crystal & space group & case & method & remark & E$_{surf}$ [J m⁻²] \\
\hline
orthorhombic NbV$_2$C & Cmcm, no. 63 & (010) facet, t$_{film}$ = 8.8 Å & DFT-HSE06 & doubtful: it includes the strain energy of another functional's geometry & 3.23 \\
hexagonal NaSrBi & P$\bar{6}$2m, no. 189 & (10$\bar{1}$0) facet, t$_{film}$ = 14.4 Å & PET-OMAD-S (machine-learned potential) & - & 0.55 \\
monoclinic Ir$_2$In$_5$ & C2/c, no. 15 & (001) facet, t$_{film}$ = 7.6 Å & PET-OMAD-S (machine-learned potential) & - & 0.95 \\
rhombohedral Ti$_7$Co$_6$ & R$\bar{3}$m, no. 166 & (10$\bar{1}$1) facet, t$_{film}$ = 4.2 Å & PBEsol+SOC & doubtful: it includes the strain energy of another functional's geometry & 2.77 \\
CsIrS2 & P63/mmc & (11-20) surface, 7.5 Å film & DFT-HSE06 & doubtful: it includes the strain energy of another functional's geometry & 0.62 \\
hexagonal Ni$_3$C & P6$_3$22, no. 182 & (11$\bar{2}$0) facet, t$_{film}$ = 4.5 Å & HISS & doubtful: it includes the strain energy of another functional's geometry & 2.41 \\
orthorhombic Y$_2$Ni$_2$Ga & Immm, no. 71 & (010) facet, t$_{film}$ = 13.2 Å & DFT-HSE06 & doubtful: it includes the strain energy of another functional's geometry & 1.40 \\
trigonal RuCoCu & P$\bar{3}$m1, no. 164 & (10$\bar{1}$0) facet, t$_{film}$ = 8.9 Å & DFT-r2SCAN & doubtful: it includes the strain energy of another functional's geometry & 2.28 \\
cubic TiPdZnAl & F$\bar{4}$3m, no. 216 & (110) facet, t$_{film}$ = 4.4 Å & MS-PBEl & doubtful: it includes the strain energy of another functional's geometry & 1.54 \\
Cs2RbScF6 & Fm-3m & (110) surface, 6.6 Å film & DFT-r2SCAN & - & 0.28 \\
Ba2Sr8Mg & C2/m & (100) surface, 8.3 Å film & GAM & doubtful: it includes the strain energy of another functional's geometry & 0.48 \\
rhombohedral MgPb$_4$S$_2$Se$_3$ & R3m, no. 160 & (11$\bar{2}$0) facet, t$_{film}$ = 8.3 Å & PET-OMat-S (machine-learned potential) & doubtful: the cells may differ in a second way, such as a distortion that only some of them made, so their differences needn't come from the stated change & 0.21 \\
In2GaNSb2 & P3m1 & (11-20) surface, 8.2 Å film & DFT-PBEsol & - & 0.22 \\
tetragonal NbRu$_5$Si$_4$ & P4/mmm, no. 123 & (101) facet, t$_{film}$ = 8.6 Å & DFT-PBEsol & - & 3.00 \\
orthorhombic PdAg$_3$ & Pmmn, no. 59 & (100) facet, t$_{film}$ = 11.6 Å & DFT-r2SCAN & - & 1.04 \\
tetragonal ZnGeN$_2$ & I$\bar{4}$2d, no. 122 & (110) facet, t$_{film}$ = 9.6 Å & DFT-PBEsol & - & 1.87 \\
HfRhAs & P-62m & (10-10) surface, 17.2 Å film & DFT-HSE06 & doubtful: it includes the strain energy of another functional's geometry & 2.06 \\
trigonal In$_2$Te & P$\bar{3}$m1, no. 164 & (0001) facet, t$_{film}$ = 5.5 Å & DFT-r2SCAN & - & 0.26 \\
Ge2Si2C & Cm & (010) surface, 5.4 Å film & DFT-HSE06 & doubtful: it includes the strain energy of another functional's geometry & 1.47 \\
tetragonal CaAgCuSi$_2$ & I$\bar{4}$m2, no. 119 & (100) facet, t$_{film}$ = 4.1 Å & SCAN+rVV10 & doubtful: it includes the strain energy of another functional's geometry & 1.25 \\
PdSeI2 & P-1 & (010) surface, 19.0 Å film & DFT (LDA) & doubtful: it includes the strain energy of another functional's geometry & 0.54 \\
rhombohedral InGa$_2$BAs$_4$ & R3m, no. 160 & (11$\bar{2}$0) facet, t$_{film}$ = 9.8 Å & r2SCAN+D3(BJ) & doubtful: it includes the strain energy of another functional's geometry & 0.56 \\
tetragonal ZrAu$_2$Al$_2$ & P4/nmm, no. 129 & (100) facet, t$_{film}$ = 6.1 Å & HISS & doubtful: it includes the strain energy of another functional's geometry & 1.58 \\
cubic Ta$_2$MoFe & Fm$\bar{3}$m, no. 225 & (110) facet, t$_{film}$ = 4.4 Å & DFT-r2SCAN & - & 2.79 \\
tetragonal Y$_2$Sc$_2$Ge$_2$N & I4/mmm, no. 139 & (100) facet, t$_{film}$ = 6.4 Å & DFT-PBEsol & - & 1.60 \\
monoclinic CuSnSbSe$_3$ & P2$_1$/m, no. 11 & (010) facet, t$_{film}$ = 6.0 Å & HSE12s & doubtful: it includes the strain energy of another functional's geometry & 0.28 \\
Ti2NiAs & P21/m & (010) surface, 3.6 Å film & DFT-r2SCAN & - & 1.97 \\
orthorhombic CeAgSi$_2$ & Cmcm, no. 63 & (001) facet, t$_{film}$ = 4.1 Å & BEEF-vdW & doubtful: it includes the strain energy of another functional's geometry & 1.23 \\
rock-salt GaTe & Fm-3m & (001) surface, 8.7 Å film & r2SCAN-L & - & 0.22 \\
hexagonal IrCo$_2$ & P$\bar{6}$m2, no. 187 & (11$\bar{2}$0) facet, t$_{film}$ = 6.5 Å & HISS & not the ground state; doubtful: it includes the strain energy of another functional's geometry & 1.84 \\
hexagonal SrHOI & P6$_3$mc, no. 186 & (11$\bar{2}$0) facet, t$_{film}$ = 10.5 Å & DFT-r2SCAN & - & 0.32 \\
monoclinic Pd$_2$InSb & P2$_1$/c, no. 14 & (001) facet, t$_{film}$ = 15.4 Å & DFT-PBEsol & - & 1.31 \\